- nitrogen on the oxygen site near the interface of a-SiO₂ on a-InGaZnO₄, 6.5 Å from interface 1 on the amorphous InGaZnO₄ side: DFT-HSE06 (remark: one site in one model; the glass itself may hold the carrier; includes a wider rearrangement of the stack; an unsure charge correction; this method missed its lab check) (+4/-1) charge transition level above the a-InGaZnO₄ VBM 2.29 eV